Computed values

1. Mo<sub>2</sub>O<sub>3</sub> (dimolybdenum trioxide) (R-3c), (10-11) facet, 9.7 Å thick: r2SCAN meta-GGA work function 3.9 eV